DFT results

We ran PBEsol on Tl2Ba2O3 (I213) and found that its PBEsol orientation-averaged coefficient of linear thermal expansion α at 300 K in the full quasiharmonic approximation is 27.5 ppm/K and its proportion of the expansion from γ > 0 modes offset by γ < 0 modes at 300 K in PBEsol is 0.0 %.